Calculated properties

Task: estimate the HISS+SOC result for the (11-20) surface of La2ZnPtO6 [R-3] (5.7 Å film).
Answer: EA 4.16 eV

Task: estimate the r²SCAN result for a Pt dopant on an Ir site in Ir1 Mo1 O6 [P4/mnc] (1 out of 4) (remark: doubtful: the cell isn't fully relaxed).
Answer: energy of substitution 2.13 eV

Task: estimate the HSE06 result for the (010) surface of SrCF [C2/m] (10.2 Å film).
Answer: γ_surf 0.64 J/m2

Q: What does PET-OMat-S (machine-learned potential) give for the (100) facet of La1 Ni1 Pd1 Sb2 [P4/nmm] (4.6-Å-thick slab)?
A: The γ_surf is 0.66 J/m2.

Task: estimate the LDA result for the (110) facet of Co1 Mg1 Rh1 Si1 [F-43m] (4.1-Å-thick slab) (remark: doubtful: it includes the strain energy of another functional's geometry).
Answer: γ_surf 1.60 J/m2

Q: What does r²SCAN give for Hg1 S2 Sn1 [P-3m1]?
A: The average volume per atom is 26.7 Å³ per atom.

Q: What does r²SCAN give for a Nb dopant on a Zr site (15-fold site) in Ir1 N1 Zr3 [Cmcm] (1 out of 18)?
A: The energy of substitution is 0.86 eV.

Q: What does r²SCAN give for Mo2 Nb1 W1 [F-43m]?
A: The DOS near EF (about ±0.2 eV) is 0.416 states/eV per atom and the mean carrier speed at the Fermi energy is 7.528 10⁵ m/s.

Q: What does r²SCAN give for LaN2 [Fm-3m]?
A: The average volume per atom is 16.6 Å³ per atom.

Task: estimate the r²SCANh result for a neutral missing Mg atom in Mg1 O5 Si1 V1 [Cc] (calculated in a cell of 32 atoms).
Answer: calculated largest gap near EF 1.332 eV, calculated E_LUMO − E_HOMO 0.414 eV, total magnetization of the cell 2 μ_B and maximum local spin moment 0.805 μ_B

Q: What does GGA-PBEsol give for Fe2Pd2Ni5 [C2/m]?
A: The Poisson's ratio (Voigt–Reuss–Hill average) is 0.317, the longitudinal wave speed cL in a polycrystal is 5.779 km/s, the transverse elastic wave velocity in the polycrystal is 2.992 km/s and the Debye temperature (elastic) is 440.1 K.

Q: What does r²SCAN+D3(BJ) give for a 2D sheet of Br6 Mg1 Sc2 [C2/m] (1 monolayer)?
A: The work function is 3.64 eV.